Sr2EuCu2RuO8 [#123], Mössbauer signal from 151Eu nuclei | DFT (r2SCAN) | isomer shift against EuF3 (Eu) 0.5 mm/s
EuCo2As2 [I4/mmm], 151Eu Mössbauer spectrum | DFT (r2SCAN) | isomer shift against EuF3 (Eu) -9.3 mm/s | quadrupole coupling (Eu) -5.36 mm/s | field gradient Vzz (Eu) -4.26 ×10²¹ V/m² | field gradient's asymmetry (Eu) 0.00
EuCuTeF [#129], Mössbauer signal from 151Eu nuclei | DFT (r2SCAN) | isomer shift against EuF3 (Eu) -13.9 mm/s | quadrupole coupling (Eu) 6.84 mm/s | field gradient Vzz (Eu) 5.44 ×10²¹ V/m² | field gradient's asymmetry (Eu) 0.00
SrEuO(BO3) [#62], Mössbauer signal from 151Eu nuclei | DFT (r2SCAN) | isomer shift against EuF3 (Eu) 1.3 mm/s
Eu-Fe-Al compound EuFe2Al8 [#55], Mössbauer signal from 151Eu nuclei | DFT (r2SCAN) | isomer shift against EuF3 (Eu) -7.6 mm/s | quadrupole coupling (Eu) -10.35 mm/s | field gradient Vzz (Eu) -8.23 ×10²¹ V/m² | field gradient's asymmetry (Eu) 0.42
EuGe(PO4)2 [#12], Mössbauer signal from 151Eu nuclei | DFT (r2SCAN) | isomer shift against EuF3 (Eu) -15.7 mm/s | quadrupole coupling (Eu) -21.48 mm/s | field gradient Vzz (Eu) -17.1 ×10²¹ V/m² | field gradient's asymmetry (Eu) 0.23
europium iodide (EuI2) [#62], Mössbauer signal from 151Eu nuclei | r2SCAN+rVV10 | isomer shift against EuF3 (Eu) -13.9 mm/s | quadrupole coupling (Eu) -4.97 mm/s | field gradient Vzz (Eu) -3.96 ×10²¹ V/m² | field gradient's asymmetry (Eu) 0.77
potassium cerium europium oxide (K3Ce2EuO6) [#12], Mössbauer signal from 151Eu nuclei | DFT (r2SCAN) | isomer shift against EuF3 (Eu) -6.4 mm/s
EuSbO4 [#14], Mössbauer signal from 151Eu nuclei | DFT (r2SCAN) | isomer shift against EuF3 (Eu) 1.3 mm/s
Ca3EuPt2Si6 [P6/mmm], 151Eu Mössbauer spectrum | DFT (r2SCAN) | isomer shift against EuF3 (Eu) -7.8 mm/s | quadrupole coupling (Eu) 0.20 mm/s | field gradient Vzz (Eu) 0.163 ×10²¹ V/m² | field gradient's asymmetry (Eu) 0.00
EuHf(SO4)3 [R3c], 151Eu Mössbauer spectrum | DFT (r2SCAN) | isomer shift against EuF3 (Eu) -14.5 mm/s | quadrupole coupling (Eu) 14.84 mm/s | field gradient Vzz (Eu) 11.8 ×10²¹ V/m² | field gradient's asymmetry (Eu) 0.00
EuAcS2 [P4/mmm], 151Eu Mössbauer spectrum | r2SCAN+rVV10 | isomer shift against EuF3 (Eu) -11.7 mm/s | quadrupole coupling (Eu) 1.61 mm/s | field gradient Vzz (Eu) 1.28 ×10²¹ V/m² | field gradient's asymmetry (Eu) 0.06
EuAmZrVO6 [#8], Mössbauer signal from 151Eu nuclei | DFT (r2SCAN) | isomer shift against EuF3 (Eu) -9.1 mm/s
EuHI [P4/nmm], 151Eu Mössbauer spectrum | r2SCAN+rVV10 | isomer shift against EuF3 (Eu) -12.4 mm/s | quadrupole coupling (Eu) 9.90 mm/s | field gradient Vzz (Eu) 7.88 ×10²¹ V/m² | field gradient's asymmetry (Eu) 0.00
Ra2EuUO6 [P21/c], 151Eu Mössbauer spectrum | DFT (r2SCAN) | isomer shift against EuF3 (Eu) -2.6 mm/s
europium chloride (EuCl3) [#11], Mössbauer signal from 151Eu nuclei | r2SCAN+rVV10 | isomer shift against EuF3 (Eu) -2.2 mm/s
Eu-Hg compound EuHg5 [#65], Mössbauer signal from 151Eu nuclei | DFT (r2SCAN) | isomer shift against EuF3 (Eu) -10.3 mm/s | quadrupole coupling (Eu) -3.53 mm/s | field gradient Vzz (Eu) -2.81 ×10²¹ V/m² | field gradient's asymmetry (Eu) 0.57
RbEu2F8 [C2/m], 151Eu Mössbauer spectrum | DFT (r2SCAN) | isomer shift against EuF3 (Eu) 6.7 mm/s
europium silver antimonide (EuAg4Sb2) [#166], Mössbauer signal from 151Eu nuclei | DFT (r2SCAN) | isomer shift against EuF3 (Eu) -11.2 mm/s | quadrupole coupling (Eu) -1.07 mm/s | field gradient Vzz (Eu) -0.85 ×10²¹ V/m² | field gradient's asymmetry (Eu) 0.00
europium gadolinium selenide (EuGdSe2) [#166], Mössbauer signal from 151Eu nuclei | r2SCAN+rVV10 | isomer shift against EuF3 (Eu) -11.1 mm/s | quadrupole coupling (Eu) -1.47 mm/s | field gradient Vzz (Eu) -1.17 ×10²¹ V/m² | field gradient's asymmetry (Eu) 0.00
Fr-Eu-Bi compound FrEuBi [#129], Mössbauer signal from 151Eu nuclei | r2SCAN+rVV10 | isomer shift against EuF3 (Eu) -9.9 mm/s | quadrupole coupling (Eu) 8.21 mm/s | field gradient Vzz (Eu) 6.53 ×10²¹ V/m² | field gradient's asymmetry (Eu) 0.08
Rb2EuGaSi4O12 [#15], Mössbauer signal from 151Eu nuclei | DFT (r2SCAN) | isomer shift against EuF3 (Eu) 1.5 mm/s
europium titanium oxide (EuTiO3) [#140], Mössbauer signal from 151Eu nuclei | DFT (r2SCAN) | isomer shift against EuF3 (Eu) -10.6 mm/s | quadrupole coupling (Eu) -13.04 mm/s | field gradient Vzz (Eu) -10.4 ×10²¹ V/m² | field gradient's asymmetry (Eu) 0.00
EuCu(CO3)2 [#15], Mössbauer signal from 151Eu nuclei | DFT (r2SCAN) | isomer shift against EuF3 (Eu) -6.5 mm/s